Pd on Ti's site in amorphous Ti42Si8N50, mean over sites by r2SCAN meta-GGA (remark: a learned potential made the glass) -> Bader charge of Pd -0.10 e, QTAIM atomic volume of Pd 18.1 Å^3, magnetic moment of the palladium atom, m(Pd) 0 μB, shortest interatomic distance from Pd 2.14 Å
amorphous In-Ga oxide (In:Ga = 1:5), O atom (bonded to 1 In and 2 Ga at 1.83 to 2.07 Å), defect-free, quenched sample 6 by LAK on r2SCAN geometries (remark: such values missed their lab check; a learned potential made the glass) -> NQCC C_Q for ¹⁷O 4.22 MHz
surface-fluorinated bixbyite In₂O₃(111) (F coverage: 3.4 atoms/nm²), reaction In* + F* + CH3COOH(g) → In(CH3COO)* + HF(g) at a top In atom (originally bonded to 3 O and 3 F), 1.78 nm² surface cell by rev-vdW-DF2//r2SCAN+rVV10 (remark: not checked against measurements; a state may be metastable) -> reaction energy of the ligand's uptake -0.07 eV
F-for-O substitution in amorphous In-Zn oxide with 5 In to every 1 Zn, site average by HSE06 hybrid DFT (remark: a learned potential made the glass; not checked against measurements; the sites that gave a value needn't be typical; some of the neutral vacancies are shallow in r2SCAN, and may ionise in a larger cell) -> Fermi level, counted upwards from the conduction band minimum, at which the ion takes two electrons and parts into a neutral O vacancy and a distant ion (charge +1) 1.13 eV
monoclinic zirconia (P2₁/c, #14), germanium–oxygen defect pair (Ge_Zr–Oᵢ), charge +1, spin 1/2, about C1 symmetry, nucleus: Ge with 6 O at 1.84 to 1.97 Å, part of the defect, 2.69 Å from the atom with the most spin by DD-PBE0 on HSE06 geometries (remark: the isotropic part lacks core polarization) -> a_iso(⁷³Ge) 6.47 MHz, ⁷³Ge dipolar hyperfine constant T (A∥ = a_iso + 2T) -0.13 MHz
amorphous Ga-Zn mixed oxide with a molar Ga-to-Zn ratio of 1:5, O atom (bonded to 1 Ga and 3 Zn; 3.74 Å from the defect) at an O vacancy (charge 0; the missing O was bonded to 2 Ga and 1 Zn; nearest metals Ga at 1.5 Å, Ga at 1.5 Å, Zn at 2.1 Å, Zn at 3.0 Å and Zn at 3.4 Å) by r2SCAN meta-GGA (remark: such values missed their lab check; a learned potential made the glass; the sign means little, as η is near 1) -> NQCC C_Q for ¹⁷O -2.32 MHz, asymmetry parameter of the nuclear quadrupole interaction 1
reaction Ir(EtCp)(CO)2* → Ir(CO)2* + (EtCp)* on Ir(111) precovered with 1.9 (EtCp) per nm², surface cell area 1.61 nm² by optB88-vdW//rev-vdW-DF2 (remark: the same calculation in rev-vdW-DF2 missed its lab check on clean surfaces' barriers; the barrier may be too high, as the path starts above the reactants' lowest state) -> apparent activation energy relative to the gas-phase reactant -2.22 eV, coverage-induced shift of the transition-state energy from its clean-surface value, both relative to the gas phase 0.92 eV
[Ce(C₅H₇O₂)(OH)(H₂O)₆]²⁺ complex in water, tricapped trigonal prismatic, singlet, ligand bound by 2 carbonyl O; ligand, in any protonation state: acetylacetonate by B3LYP-D4/C-PCM with 12 explicit outer waters -> mean Ce–O=C bond length 2.352 Å, average Ce–O distance to the hydroxo ligands 2.154 Å, average Ce–Ow bond distance 2.583 Å, number of H-bonds donated by the solute to the outer waters 12, count of accepted hydrogen bonds from outer-sphere water 7
wurtzite AlN (P63mc), Ru on Al's site, charge +2, spin 1/2, about Cs symmetry, nucleus: Ru with 4 N at 1.86 to 1.96 Å, part of the defect and with the most spin by PBEsol on HSE06 geometries -> Voronoi spin population of the atom 0.584 electrons
monoclinic (P21/c) Hf0.5Zr0.5O2 with Al on 3.12% of the cation sites and H on 1.56% of the anion sites, stress-free, one quasi-random Zr16Hf15AlO63H cell by HSE06 hybrid DFT (remark: not checked against measurements) -> calculated E_gap (counting any defect levels) 5.35 eV
theta-alumina, gallium–vacancy defect pair (Ga_Al–V_O), charge +1, spin 1/2, on the Al site with 4 O at a mean 1.77 Å and the O site with 3 Al at a mean 1.83 Å, about Cs symmetry, nucleus: O with 2 Al at 1.75 to 1.87 Å and 1 Ga at 1.83 Å, 1.83 Å from the atom with the most spin, mean of 2 alike by HSE06 hybrid DFT (remark: this charge is never the stable one) -> principal component of A(¹⁷O) with the smallest absolute value -24.5 MHz, intermediate-magnitude principal value of the ¹⁷O hyperfine tensor -24.8 MHz, ¹⁷O principal hyperfine coupling constant (largest in magnitude) -57.9 MHz, core correction A1c to the ¹⁷O Fermi-contact hyperfine coupling 8.43 MHz
a single Zr adatom at a close-packed step of V(110) by transition-state theory on r2SCAN+rVV10 with PBEsol's prefactor (remark: this method missed its lab check on barriers; the search for paths was incomplete; the program warned about an electronic state; only a scale, as the barrier is under 3 kT) -> rate constant k(250 °C) per path for terrace hops 1.3e+11 s⁻¹, rate constant k(400 °C) per path for terrace hops 2.4e+11 s⁻¹
clean GaN(101̄0), surface N atom (bonded to 3 Ga, and to C of the adsorbate; 0.3 Å below the adsorbate-free surface's top heavy atom) beside intact adsorbed CO2, surface concentration Γ = 1.01 nm⁻² by r2SCAN on r2SCAN+rVV10 geometries -> initial-state Bader charge of N (no core hole) -1.51 e, final-state Bader charge of N, including the core-hole charge -1.30 e
ligand substitution reaction [In(C₆H₅N₃)(H₂O)₅]³⁺ + C₆H₅N₃ → [In(C₆H₅N₃)₂(H₂O)₄]³⁺ + H₂O in water, ligand, in any protonation state: benzotriazole by ωB97M-V/SMD//B3LYP-D4 with no outer waters (remark: this method missed its lab check; the method's mean absolute error on like measurements is 9.3 log units) -> log₁₀ K_bind (25 °C) 1.3, ΔrG° at 25 °C -7.4 kJ mol⁻¹
InGaZnO₄ (IGZO) (P2/m, #10), lithium–nitrogen defect pair (Li_Zn–N_O), ordered cation arrangement, at the O site with 2 Ga and 2 Zn nearest neighbours, mean distance 2.03 Å, net magnetization 2 μB in charge state +2 and 1 μB in charge state +1, metastable structure in charge state +2 by HISS (remark: one charge is never the lowest (negative U); such values missed their lab check) -> luminescence band width at 0 K for capture of an electron by the defect with charge +2 0.50 eV
diamond cubic silicon (Fd3̄m, #227), gold–gallium defect pair (Au_Si–Ga_Si), charge -1, spin 1/2, about Cs symmetry, nucleus: Si with 4 Si at 2.36 Å, 3.83 Å from the atom with the most spin, mean of 2 alike by HSE06 hybrid DFT -> Voronoi spin population of the atom 0.032 electrons, Ns↑ − Ns↓ in the atom's PAW sphere 0.003 electrons, PAW-sphere p spin population of the atom 0.012 electrons, Nd↑ − Nd↓ in the atom's PAW sphere 0.001 electrons